Computed values

Crystal; Space group; Case; Functional; Minimum optical phonon frequency ω_min at the Γ point (imaginary modes negative) [cm⁻¹]; Average ε_∞; Direction-averaged n(0); observed
HfO2; Pca21; +0.8% biaxial strain in the (010) plane; GGA-PBEsol; 121.2; 5.070; 2.252; unstrained HfO2 (phase not stated): electronic permittivity 4 (refractive index squared), refractive index 1.95 (infrared)